Fe4O5 [Cmcm] | r2SCAN+U | ρ: 5.55 g/cm³
HfTaSi [Pnma] | DFT (PBE) | ρ: 12.10 g/cm³ | cohesive energy (E_coh): 7.06 eV/atom | density of states at the Fermi energy: 0.54 per eV per atom
FeGa2S4 [I-4] | r2SCAN+rVV10 | ρ: 3.70 g/cm³ | energy relative to competing phases: -5 meV atom⁻¹ | cohesive energy (E_coh): 4.07 eV/atom
NiSi [P63/mmc] | DFT (PBE) | ρ: 5.60 g/cm³ | energy relative to competing phases: 95 meV atom⁻¹ | cohesive energy (E_coh): 5.07 eV/atom | density of states at the Fermi energy: 0.43 per eV per atom [experimental value: NiSi (orthorhombic, Pnma): density = 5.92 g/cm³ (theoretical density)]
cubic HfMn3Rh4 [Im-3m, cubic] | r2SCAN meta-GGA | ρ: 10.58 g/cm³ | energy relative to competing phases: -32 meV atom⁻¹ | cohesive energy (E_coh): 5.38 eV/atom | density of states at the Fermi energy: 0.49 per eV per atom
monoclinic BaO3S2 [P2_1/m, monoclinic] | r2SCAN+rVV10 | ρ: 3.71 g/cm³ | energy relative to competing phases: 150 meV atom⁻¹ | cohesive energy (E_coh): 4.78 eV/atom
orthorhombic Cs2Te [Pnma, orthorhombic] | r2SCAN+rVV10 | ρ: 4.48 g/cm³ | energy relative to competing phases: -163 meV atom⁻¹ | cohesive energy (E_coh): 2.61 eV/atom [experimental value: density = 4.3 g/cm³ (pycnometric)]
B2O3 [Fdd2] | r2SCAN meta-GGA | ρ: 2.16 g/cm³ | energy relative to competing phases: 36 meV atom⁻¹ | cohesive energy (E_coh): 6.69 eV/atom [experimental value: B2O3 (amorphous): density = 1812 kg/m³, or 1.812 g/cm³ (298 K); B2O3 (hexagonal, P3121): cohesive energy = 6.4718 eV per atom (0 K)]